Compound & Case & Method & Remark & Cd 3d core-level binding energy shift relative to substitutional Cd on the Ga site in charge state -1 [eV] \\
\hline
hexagonal GaN & Cd substitutional on Ga neighboring a Be interstitial, charge +1, atom: Cd with 4 N at 2.17 to 2.30 Å, part of the defect & HSE06 ΔSCF on r2SCAN geometries & such values missed their lab check, which had only other elements & 1.07 \\